Simulation summary

rev-vdW-DF2//r2SCAN+rVV10 gives the reaction Ir(acac)3 → IrC5H7O2* + C5H7O2* + C5H7O2* (in which further bonds part too; Ir(acac)3 = tris(acetylacetonato)iridium) on TiN(100) (clean surface) (A = 1.78 nm² per cell) (remark: r2SCAN+rVV10 missed its lab check on barriers; a structure isn't fully relaxed) a transition-state energy relative to the separated reactants of -2.90 eV.
transition-state theory on r2SCAN+rVV10 gives the reaction Si-H* + PH2(tBu) → Si-PH(tBu)* + H2 (PH2(tBu) = (tert-butyl)phosphine) on Si0.5Ge0.5(100)-(2×1), with one H on each dimer atom (1.22 nm² cell, gas at 10 Pa) (remark: this method missed its lab check on sticking probabilities; one random arrangement of the alloy; with estimated vibrations) an Arrhenius Ea of the reaction from the adsorbed state at 250 °C of 1.73 eV, a log10 of the attempt frequency for reaction from the adsorbed state in s⁻¹ at 250 °C of 12.0, a log10(k/s⁻¹) from the adsorbed state at 250 °C of -4.6, a log kb (base 10, backward reaction, s⁻¹) at 250 °C of -1.5 and a lg of the reactive collision probability at the surface at 250 °C of -18.5.
transition-state theory on optB88-vdW//r2SCAN+rVV10 predicts that bis(1-dimethylamino-2-propoxo)copper adsorbed on bare Cu(111) (1.48 nm² cell, gas at 10 Pa) (remark: not checked against measurements; a lower, reacted state exists) has a log10 θeq of the intact molecule at 250 °C, neglecting reactions of 0.0.
transition-state theory on r2SCAN+rVV10 predicts that the reaction C4H11OSi* → CH3* + C3H8OSi* at a full inhibitor layer of methoxytrimethylsilane (bound by SiMe3(OMe) → SiC4H11O* + ½ H2; 2.7 per nm²) on bare W(110) (1.48 nm² cell) (remark: this method missed its lab check on layers' densities and losses; other bonds change too; some of the layer's molecules broke further as it was packed; the products may lie far above their lowest places; with estimated vibrations) has a log kb (base 10, backward reaction, s⁻¹) at 250 °C of -14.4.
HSE06-D3(BJ)//r2SCAN+rVV10 predicts that the reaction N-H* + Ru(EtCp)2 → N-Ru(EtCp)* + EtCpH (Ru(EtCp)2 = bis(ethylcyclopentadienyl)ruthenium) at a full inhibitor layer of (dimethylamino)trimethylsilane (bound by SiMe3(NMe2) + H* → SiC3H9* + C2H7N; 2.5 per nm²) on amorphous Si2N2O with 1.7 NH2, 3.4 OH and 3.4 NH per nm² (1.18 nm² cell) (remark: not checked against measurements; its edge-sharing tetrahedra may be unusually reactive; one patch of a glass that a learned potential made; the slab has a lower form) has a final-state energy with products adsorbed, relative to reactants at infinite separation of 2.55 eV and an E(separated products) − E(separated reactants) of 2.89 eV.
transition-state theory on r2SCAN+rVV10 gives the reaction Ru(C6H6)(chd) → Ru(chd)* + C6H6* (Ru(C6H6)(chd) = (benzene)(1,3-cyclohexadiene)ruthenium) at a full inhibitor layer of bis(dimethylamino)dimethylsilane (bound by SiMe2(NMe2)2 → SiC6H17N2* + ½ H2; 1.9 per nm²) on Ru (0001), bare (10 Pa gas pressure, 1.57 nm² cell) (remark: not checked against measurements; from a constrained structure, not a true saddle; the inhibitors move aside, over an unknown barrier; the top may be a constrained point on the way into the layer; with estimated vibrations) a log10(k/s⁻¹) from the adsorbed state at 250 °C of -0.9.
transition-state theory on rev-vdW-DF2//r2SCAN+rVV10 gives the reaction Mo(CO)2(NO)* + H2 → Mo(CO)(NO)(H2)* + CO on amorphous TiO2 with 4.1 OH per nm², carrying the product of O-H* + Mo(MeCp)(CO)2(NO) → O-Mo(CO)2(NO)* + MeCpH (10 Pa gas pressure, 1.46 nm² cell) (remark: not checked against measurements; one patch of a glass that a learned potential made; with estimated vibrations) a log10(k/s⁻¹) from the adsorbed state at 250 °C of -6.0.
transition-state theory on HSE06-D3(BJ)//r2SCAN+rVV10 predicts that the reaction O-[C3H9Si]* + MoCl5 → O-MoCl4* + [C3H9Si]Cl at a full inhibitor layer of (dimethylamino)trimethylsilane (bound by SiMe3(NMe2) + H* → SiC3H9* + C2H7N; 2.5 per nm²), less one molecule per cell, on hydroxylated α-cristobalite SiO2(101) (4.9 single silanols/nm²) (10 Pa gas pressure, 1.63 nm² cell) (remark: not checked against measurements; an unconfirmed saddle; with estimated vibrations) has a log10 of the net turnover frequency in s⁻¹ at 250 °C, neglecting competing reactions of -20.8, a log10 of the net turnover frequency in s⁻¹ at 400 °C, neglecting competing reactions of -16.6 and a log10 of the net turnover frequency in s⁻¹ at 550 °C, neglecting competing reactions of -13.9.
HSE06-D3(BJ)//r2SCAN+rVV10 predicts that tetrakis(dimethylamido)hafnium adsorbed on a full inhibitor layer of pinacolborane (bound by HBpin + H* → BC6H12O2* + H2; 3.3 per nm²) on a-HfO2 with a surface OH coverage of 6.7 per nm² (A = 1.19 nm² per cell) (remark: not checked against measurements; one patch of a glass that a learned potential made) has a non-dissociative adsorption energy (negative if bound) of -0.68 eV.
transition-state theory on rev-vdW-DF2//r2SCAN+rVV10 predicts that the reaction [C6H5N]H* + Hf(NMe2)4 → [C6H5N]Hf(NMe2)3* + HNMe2 (Hf(NMe2)4 = tetrakis(dimethylamido)hafnium) at a full inhibitor layer of aniline (bound by aniline → C6H6N* + H*; 3.6 per nm²) on CoSi2(111) (bare, Si-Co-Si termination) (10 Pa gas pressure, 1.10 nm² cell) (remark: not checked against measurements; from a constrained structure, not a true saddle; with estimated vibrations) has a log10(k/s⁻¹) from the adsorbed state at 250 °C of -47.0.
r2SCAN+rVV10 gives the reaction Ru(acac)3 → RuC15H21O6* (in which its C bonds to the surface's O; Ru(acac)3 = tris(acetylacetonato)ruthenium) on hydroxylated m-ZrO2(-111) with 4.5 bridging OH/nm² (A = 1.33 nm² per cell) a final-state (FS) bond length of the new C–O bond of 1.44 Å.
rev-vdW-DF2//r2SCAN+rVV10 gives the reaction Mo(PhEt)2 → C16H19Mo* + H* (by C-H scission; Mo(PhEt)2 = bis(ethylbenzene)molybdenum) on OH-terminated a-WO3 (4.1 OH/nm²) as a model for tungsten native oxide (A = 1.46 nm² per cell) (remark: not checked against measurements; one patch of a glass that a learned potential made) a final-state energy with products adsorbed, relative to reactants at infinite separation of -0.21 eV.
r2SCAN+rVV10 predicts that H2 adsorbed on β-Si3N4(0001) with 6.0 OH and 6.0 NH per nm², carrying the product of Mo(cht)(CO)3 → Mo(cht)(CO)2* + CO (A = 1.50 nm² per cell) (remark: the precursor's own reaction is doubtful; the slab has a lower form) has a shortest H–O distance between the molecule and the surface (H in the molecule, O in the surface) of 2.73 Å and a net charge of the adsorbed molecule by Bader charge analysis of 0.00 e.
r2SCAN+rVV10 gives the reaction C4H7O* → C4H6O + H* at a full inhibitor layer of butanal (bound by butanal → C4H7O* + ½ H2; 5.4 per nm²) on Pt (111), bare (A = 1.67 nm² per cell) (remark: the reference surface relaxed to a lower form) a net Bader charge of the reacting Pt atom at the TS of 0.06 e and a net Bader charge of the reacting H atom at the TS of 0.08 e.
r2SCAN+rVV10 predicts that the reaction Ru(EtCp)(dmpd) → C14H19Ru* + H* (by C-H scission; Ru(EtCp)(dmpd) = (2,4-dimethylpentadienyl)(ethylcyclopentadienyl)ruthenium) on pristine C54-TiSi2(001) (A = 1.57 nm² per cell) (remark: not checked against measurements; other bonds change too; the slab has a lower form) has a ΔE_rxn (separated reactants → adsorbed products, surface annealed) of -3.57 eV.
transition-state theory on rev-vdW-DF2//r2SCAN+rVV10 predicts that the reaction [C4H9S]* + ZnEt2 → Et* + [C4H9S]ZnEt (ZnEt2 = diethylzinc) at a full inhibitor layer of butanethiol (bound by BuSH → C4H9S* + ½ H2; 5.9 per nm²) on Mo (110), bare (10 Pa gas pressure, 1.54 nm² cell) (remark: not checked against measurements; from a constrained structure, not a true saddle; the products lie above the transition state; the top may be a constrained point on the way into the layer; with estimated vibrations) has a log10(k/s⁻¹) from the adsorbed state at 250 °C of -11.3.